| Formula | Symmetry | Functional | Result | lab value |
|---|---|---|---|---|
| tetragonal NaSiBO4 | No. 82 | r2SCAN meta-GGA | formation energy -2.7 eV/atom | - |
| Ir5InGa4 | P4/mmm | r2SCAN meta-GGA | shear modulus 78 GPa; Young's modulus 209 GPa | - |
| cubic sodium hexafluoroscandate (Na3ScF6) | No. 225 | r2SCAN meta-GGA | density 2.66 g/cm³; energy above competing phases 118 meV/atom; cohesive energy 4.65 eV/atom | Na3ScF6 (β, P21/c): density = 2.87 g/cm³ (X-ray density, X-ray diffraction) |
| hexagonal Mn2RhGe2 | No. 187 | r2SCAN meta-GGA | net magnetic moment 0.0 μB/atom | - |